Simulation summary

O3-NaRhO₂, -3% isotropic strain within the (0001) plane / GGA-PBEsol / harmonic mean of the directional hole effective masses 3.223 mₑ / energy relative to the unstrained structure 19.32 meV atom⁻¹ / average in-plane stress (tensile positive) -9.472 GPa
InAlP₂ (P3m1), -3% isotropic strain within the (0001) plane / GGA-PBE / harmonic mean of the directional hole effective masses 0.296 mₑ / energy relative to the unstrained structure 21.50 meV atom⁻¹ / average in-plane stress (tensile positive) -5.061 GPa
gamma-copper monobromide / r²SCAN / harmonic mean of the directional hole effective masses 0.637 mₑ [experiment: hole mass 1.4 m_e]
LiAlGeO₄ (I-4) / GGA-PBEsol (remark: doubtful) / harmonic mean of the directional hole effective masses 4.763 mₑ
3C-SiC (F-43m) / GLLB-SC / harmonic mean of the directional hole effective masses 0.469 mₑ [experiment: hole mass 0.45 m_e (3C)]
MgZnSe₂ (P3m1), -1% isotropic strain within the (0001) plane / revTPSS / harmonic mean of the directional hole effective masses 0.370 mₑ / energy relative to the unstrained structure 2.371 meV atom⁻¹ / average in-plane stress (tensile positive) -0.982 GPa
Na3As-type trilithium phosphide, +1.5% isotropic strain within the (11-20) plane / GGA-PBE / harmonic mean of the directional hole effective masses 0.593 mₑ / energy relative to the unstrained structure 1.972 meV atom⁻¹ / average in-plane stress (tensile positive) 1.390 GPa
c-boron monophosphide, under +1.12% shear between [110] and [001] / revPBE / harmonic mean of the directional hole effective masses 0.281 mₑ